Simulation summary

Calculations on the neutral Ge vacancy in ordered TiSi0.5Ge0.5 (space group Pmmm, No. 47) (32-atom cell) with GGA-PBEsol yield a mean outward shift of the defect site's first shell of neighbours of -0.038 Å and a largest shift of a host atom of 0.069 Å.